According to PBEsol, MgZr2N3Br in P4/mmm (on the lattice of MgZr2N3I) has an elastic constant C33 of 41.85 GPa, an elastic constant C44 of 22.93 GPa, a Poisson's ratio (Hill average) of 0.223, a longitudinal speed of sound in a polycrystal of 5.186 km/s, a transverse speed of sound in a polycrystal of 3.098 km/s and an elastic Debye temperature of 412.3 K. According to optB88-vdW, SnSSe in P3m1 (on the lattice of GeSSe) has an elastic constant C33 of 75.16 GPa and an elastic constant C44 of 13.99 GPa.